VTiCsF₆ in Imma by r2SCAN+U → mean Bader charge (Cs) 0.95 e, mean Bader charge (Ti) 2.19 e, mean Bader charge (V) 1.65 e, mean Bader charge (F) -0.80 e
Cr₂TiB₄ in Immm by r2SCAN with spin–orbit coupling → magnetic anisotropy constant 0.13 MJ/m³, magnetic anisotropy energy 0.025 meV per magnetic atom